First-principles data

## hydrogen at the Σ5 [001](310) symmetrical tilt grain boundary in fcc copper, interstitial segregant, 1.24 atoms/nm² of boundary
r²SCAN results
shortest H-Cu contact: 1.78 Å
Q_Bader of solute H: -0.29 e
change in grain boundary normal expansion with respect to the clean boundary: 0.04 Å